ScNi4Ge2 in P42/mnm, compare: elements by DFT (LDA) => volume in the local-density approximation 12.61 Å³ per atom, E_f (LDA) -0.577 eV per atom
ordered Mg0.25Hg0.75Se in #215 by r²SCAN+rVV10 => equilibrium crystal shape (ECS) elongation 1, ECS flatness 1, area fraction of the dominant facet family in the Wulff shape 100 %, ⟨γ⟩_Wulff 0.27 J m-2, 5 nm particle formation energy -0.452 eV per atom
Y3SiN2 in #194 by r²SCAN+rVV10 => atomic volume 17.4 Å³ per atom
ordered Mg0.25Hg0.5Cd0.25Se in #121, Na at an interstitial site by a hydrogen-like model (on r²SCAN+rVV10's band mass) (remark: a hydrogen-like estimate) => donor CTL below the CB minimum 0.01 eV, depth ΔE of the deepest defect level from the closer of Ec and Ev 0.01 eV
Ca16IrSi7O32 in #8 by DFT (r2SCAN) (remark: the magnetic order is undecided) => max. atomic moment 0.30 μ_B, magnetization 0.01 T, magnetic energy difference ΔE = E_other − EFM (lowest-energy other order) 0.0 meV per magnetic atom
Ti5Fe3 in Im-3m by DFT (r2SCAN) => ΔEf -0.09 eV per atom
Ti3Pd in #123 by DFT (r2SCAN) => atomic volume 16.4 Å³ per atom
TbPt4Ag in #65 by DFT (r2SCAN) => ΔEf -0.63 eV per atom